{"compound": "the reaction CH2CCHC* → CHCCHC* + H* on Ru(0001)", "method": "r2SCAN+rVV10//rev-vdW-DF2", "remark": "not checked against measurements", "reaction energy (each species adsorbed separately) [eV]": -0.35}
{"compound": "CHCHCHCHCCC* → CCHCHCHCCC* + H* on Mo(110)", "method": "optB88-vdW//rev-vdW-DF2", "remark": "not checked against measurements", "reaction energy (each species adsorbed separately) [eV]": -0.43}
{"compound": "SiOCH model surface of methylated a-SiO2 (2.8 Si-CH3/nm², 1.4 OH/nm²)", "system": "reaction Ru(dmbd)(CO)3 → Ru(dmbd)(CO)2* + CO (Ru(dmbd)(CO)3 = tricarbonyl(2,3-dimethylbutadiene)ruthenium) at a full inhibitor layer of acetic acid (bound by AcOH + OH* → C2H3O2* + H2O; 0.7 per nm²), 1.45 nm² cell", "method": "optB88-vdW//r2SCAN+rVV10", "remark": "not checked against measurements; one patch of a glass that a learned potential made; the slab may have a lower form", "reaction energy (from the separated reactants to the adsorbed products) [eV]": 0.69, "reaction energy (from the separated reactants to the separated products) [eV]": 1.01}